Simulation summary

CdP2(100) with a Ni3Sn4(100) overlayer by r2SCAN+rVV10 with HSE06 band edges (remark: this method failed a lab check: a barrier's change between two metals on one substrate) => Schottky barrier height for electrons 1.34 eV, Schottky barrier height for holes 0.781 eV
Ta(110)/1L-MoSSe (S side down) by r2SCAN+rVV10 with HSE06 band edges (remark: the sheet didn't stay whole; this method failed a lab check: a barrier's change between two contacts, against spectra) => Schottky barrier height for electrons 0.730 eV, Schottky barrier height for holes 1.22 eV
Pnma IrGe(001) on F-43m BN(100) by r2SCAN+rVV10 with HSE06 band edges (remark: this method failed a lab check: a barrier's change between two metals on one substrate) => Schottky barrier height for electrons 3.90 eV, Schottky barrier height for holes 1.90 eV
CuInO2(01-12) with a MoB2(10-11) overlayer by r2SCAN+rVV10 with HSE06 band edges (remark: this method failed a lab check: a barrier's change between two metals on one substrate) => Schottky barrier height for electrons 0.371 eV, Schottky barrier height for holes 1.32 eV
Ba2OTe(001) with a Ni2B(110) overlayer by r2SCAN+rVV10 with HSE06 band edges (remark: this method failed a lab check: a barrier's change between two metals on one substrate) => Schottky barrier height for electrons 0.0670 eV, Schottky barrier height for holes 2.35 eV
Zn(0001) deposited on SrMoO4(112) by r2SCAN+rVV10 with HSE06 band edges => Schottky barrier height for electrons 1.09 eV
Cu/In2AsP(001) interface by r2SCAN with HSE06 band edges (remark: this method failed a lab check: a barrier's change between two contacts on one III–V crystal; this method failed a lab check: a barrier's change between two nitrides or other such compounds on Si or Ge) => Schottky barrier height for electrons -0.000389 eV, Schottky barrier height for holes 0.751 eV
monoclinic Al2O3(100) with an AlB2(10-11) overlayer by r2SCAN+rVV10 with HSE06 band edges (remark: this method failed a lab check: a barrier's change between two metals on one substrate) => Schottky barrier height for electrons 2.13 eV, Schottky barrier height for holes 4.51 eV
YSb/AlGaSb2(001) interface by r2SCAN with HSE06 band edges (remark: this method failed a lab check: a barrier's change between two contacts on one III–V crystal; this method failed a lab check: a barrier's change between two nitrides or other such compounds on Si or Ge) => Schottky barrier height for electrons 0.853 eV, Schottky barrier height for holes -0.00469 eV
Fm-3m Al(111) on Cc Cu2SiS3(010) by r2SCAN+rVV10 with HSE06 band edges (remark: this method failed a lab check: a barrier's change between two metals on one substrate) => Schottky barrier height for electrons 1.43 eV, Schottky barrier height for holes 1.08 eV
BeS(111)A with a PtSi(100) overlayer, fit 2 by r2SCAN+rVV10 with HSE06 band edges (remark: this method failed a lab check: a barrier's change between two metals on one substrate) => Schottky barrier height for electrons 1.82 eV, Schottky barrier height for holes 2.26 eV
P4/mcc TaTe4(100) on R-3m SrZrN2(10-14) by r2SCAN+rVV10 with HSE06 band edges (remark: this method failed a lab check: a barrier's change between two metals on one substrate) => Schottky barrier height for electrons 0.867 eV, Schottky barrier height for holes 0.280 eV